Computed values

1. gallium arsenide (GaAs), O substituting for As neighboring Be substituting for Ga (O_As–Be_Ga), charge -1, spin 1/2, about Cs symmetry, nucleus: As with 4 Ga at 2.46 Å, 6.21 Å from the atom with the most spin, mean of 2 alike: HSE (remark: this charge is never the stable one; rough, as it's sensitive to the k-mesh; the sign means little, as η is near 1) ⁷⁵As NQCC -5.81 MHz, asymmetry of the EFG tensor 0.90